gaseous TaHF, name: fluorohydridotantalum by B2GP-PLYP-D3(BJ)//ωB97X-D3(BJ) (remark: not checked against measurements; spin-contaminated) → anion vertical detachment energy 1.15 eV
gaseous HfCl2, name: hafnium dichloride by B2GP-PLYP-D3(BJ)//ωB97X-D3(BJ) (remark: not checked against measurements) → anion vertical detachment energy 1.47 eV
gaseous GaCl(NMe3), name: chloro(trimethylamine)gallium by B2GP-PLYP-D3(BJ)//ωB97X-D3(BJ) (remark: not checked against measurements; more diffuse functions might bind the anion more; the ion is at best metastable) → anion vertical detachment energy 0.01 eV
gaseous tfac, name: the neutral radical of the trifluoroacetylacetonato ligand by B2GP-PLYP-D3(BJ)//ωB97X-D3(BJ) (remark: not checked against measurements; spin-contaminated) → anion vertical detachment energy 3.87 eV
gaseous PtI, name: platinum monoiodide by PBE0-D3(BJ)//ωB97X-D3(BJ) (remark: not checked against measurements; includes a large, rough spin-orbit shift; an electronic state is unsure; probably a little low, as the bonds to iodine come out too short) → anion vertical detachment energy 2.09 eV
gaseous Zr(NH2)2, name: diamidozirconium by r²SCAN-D4//ωB97X-D3(BJ) (remark: not checked against measurements) → anion vertical detachment energy 0.38 eV
gaseous RhF, name: rhodium monofluoride by PBE0-D3(BJ)//ωB97X-D3(BJ) (remark: not checked against measurements; a ground state's spin is unsure; not a one-electron transition, so may not be a spectrum's first strong band) → anion vertical detachment energy 1.40 eV
gaseous BCl2(NHMe), name: dichloro(methylamino)borane by B2GP-PLYP-D3(BJ)//ωB97X-D3(BJ) (remark: not checked against measurements; the ion is at best metastable) → anion vertical detachment energy 0.65 eV
gaseous OsF3, name: osmium trifluoride by PBE0-D3(BJ)//ωB97X-D3(BJ) (remark: not checked against measurements; includes a large, rough spin-orbit shift; not a one-electron transition, so may not be a spectrum's first strong band) → anion vertical detachment energy 2.95 eV
gaseous Ru(PF3)3, name: tris(trifluorophosphine)ruthenium by PBE0-D3(BJ)//ωB97X-D3(BJ) (remark: not checked against measurements) → anion vertical detachment energy 3.23 eV
gaseous Ru(Me-amd), name: (N,N'-dimethylacetamidinato)ruthenium by CCSD(T)//ωB97X-D3(BJ) (remark: not checked against measurements) → anion vertical detachment energy 0.71 eV
gaseous FeCl, name: iron monochloride by PBE0-D3(BJ)//ωB97X-D3(BJ) (remark: not checked against measurements) → anion vertical detachment energy 1.57 eV